- CaFeRuO4 (P63mc): r2SCAN+U formation energy -1.83 eV per atom
- triclinic Cu3NiO5 (P-1): r2SCAN+U volume 10.6 Å³ per atom
- rhombohedral VSiO3 (R-3): HSE06 computed band gap 4.72 eV
- triclinic MgGe2Bi2 (P1): r2SCAN+rVV10 net magnetic moment 0.00 μB per atom